Simulation summary

We ran r²SCAN ΔSCF on r²SCAN+rVV10 geometries on a surface Al atom (bonded to 3 N, and to O of the adsorbate; 0.1 Å above the adsorbate-free surface's top heavy atom) beside the adsorbed product of the step MoO2Cl2 → MoO2Cl* + Cl* on bare AlN(10-10) surface (adsorbate coverage of 1.08 per nm²) (remark: its lab check passed, but had no case like this; the product may have lower forms) and found that its core-level Al 2p3/2 binding-energy shift (relative to the substrate's own line) is 0.83 eV, its initial-state part of the Al 2p3/2 shift (relative to the substrate's own line) is 0.61 eV and its final-state (screening) part of the Al 2p3/2 shift (relative to the substrate's own line) is 0.22 eV. When an Al atom (in Al2Cl5; bonded to 3 Cl, and to 3 Cu of the surface; one of 2 alike) of reacted Al2Cl6 (split into Al2Cl5 (on Cu) and Cl (on Cu)) on bare Cu(111) (coverage 1.14 per nm²) is calculated with r²SCAN ΔSCF on r²SCAN+rVV10 geometries (remark: not checked against measurements; other products may be lower), the core-level Al 2p3/2 binding-energy shift (relative to Al bonded to 4 Cl in gaseous Al2Cl6, after adding the adsorbate-free surface's work function) is -3.64 eV, the initial-state part of the Al 2p3/2 shift (relative to Al bonded to 4 Cl in gaseous Al2Cl6, after adding the adsorbate-free surface's work function) is -0.91 eV and the final-state (screening) part of the Al 2p3/2 shift (relative to Al bonded to 4 Cl in gaseous Al2Cl6, after adding the adsorbate-free surface's work function) is -2.73 eV. When an Al atom (bonded to 3 Cl, and to O of the surface) of intact adsorbed AlCl3 on α-quartz SiO2(0001) with a geminal silanol density of 9.7 nm⁻² (adsorbate coverage of 0.70 per nm²) is calculated with r²SCAN ΔSCF on r²SCAN+rVV10 geometries (remark: not checked against measurements), the core-level Al 2p3/2 binding-energy shift (relative to Al bonded to 3 Cl in gaseous AlCl3) is -1.79 eV, the initial-state part of the Al 2p3/2 shift (relative to Al bonded to 3 Cl in gaseous AlCl3) is -1.01 eV and the final-state (screening) part of the Al 2p3/2 shift (relative to Al bonded to 3 Cl in gaseous AlCl3) is -0.78 eV. We ran r²SCAN ΔSCF on r²SCAN+rVV10 geometries on a surface Al atom (bonded to 6 Ni and 2 Al, and to Cl of the adsorbate; 0.2 Å above the adsorbate-free surface's top heavy atom; one of 2 alike) beside intact adsorbed MoO2Cl2 on bare NiAl(110) surface (adsorbate coverage of 1.08 per nm²) (remark: its lab check passed, but had no case like this) and found that its core-level Al 2p3/2 binding-energy shift (relative to the substrate's own line) is 0.45 eV, its initial-state part of the Al 2p3/2 shift (relative to the substrate's own line) is 0.55 eV and its final-state (screening) part of the Al 2p3/2 shift (relative to the substrate's own line) is -0.10 eV. When a surface Al atom (bonded to 5 O, and to F of the adsorbate; 1.9 Å below the adsorbate-free surface's top heavy atom) beside intact adsorbed XeF2 on amorphous Al2O3 with 7.2 OH groups/nm² (adsorbate coverage of 0.90 per nm²) is calculated with PBEsol ΔSCF on r²SCAN+rVV10 geometries (remark: its lab check passed, but had no case like this; one small patch, and a learned potential made the glass; the surface is metastable, as it has a lower form; at best metastable, as a reacted form is lower), the core-level Al 2p3/2 binding-energy shift (relative to the substrate's own line) is 0.84 eV. When an Al atom (bonded to 2 C and Cl, and to O of the surface) of intact adsorbed AlMe2Cl on (2×2)-O/Ru(0001) (0.25 ML, hcp hollow) (adsorbate coverage of 0.99 per nm²) is calculated with PBEsol ΔSCF on r²SCAN+rVV10 geometries (remark: not checked against measurements), the core-level Al 2p3/2 binding-energy shift (relative to Al bonded to 2 C and Cl in gaseous AlMe2Cl, after adding the adsorbate-free surface's work function) is -2.30 eV. When a surface Al atom (bonded to 6 Ru and 4 Al, and to Ru of the adsorbate; level with the adsorbate-free surface's top heavy atom; one of 2 alike) beside reacted RuCp2 (split into C10H9Ru (on Al and Ru) and H (on Ru)) on bare RuAl(110) surface (adsorbate coverage of 1.00 per nm²) is calculated with PBEsol ΔSCF on r²SCAN+rVV10 geometries (remark: its lab check passed, but had no case like this; other products may be lower), the core-level Al 2p3/2 binding-energy shift (relative to the substrate's own line) is 0.39 eV. When an Al atom (bonded to 2 C and Cl) of gaseous chlorodiethylaluminium (AlEt2Cl) (isolated molecule) is calculated with PBEsol ΔSCF on r²SCAN+rVV10 geometries (remark: its lab check passed, but lacked some of these elements), the core-level Al 2p3/2 binding-energy shift (relative to Al bonded to 3 Cl in gaseous AlCl3) is -2.39 eV.